rhombohedral Ag2 Cl6 Sn1 [R$\bar{3}$, no. 148], (0001) plane strained biaxially by -3%; PET-OMAD-S+D3(BJ) (machine-learned potential); strain energy 8.173 meV per atom; direction-averaged in-plane stress σ$_{ip}$ (positive for tension) -2.028 GPa
tetragonal Fe1 Ni4 Pt4 Ru1 [P4mm, no. 99], (110) plane strained biaxially by +1.5%; MACE-MPA-0 (machine-learned potential); strain energy 5.025 meV per atom; direction-averaged in-plane stress σ$_{ip}$ (positive for tension) 3.890 GPa